Task: estimate the r2SCAN+rVV10 result for C4HN5 (P21/c).
Answer: shortest H–N bond length 1.02 Å, shortest C–N bond length 1.15 Å and N–N nearest-neighbor distance 1.31 Å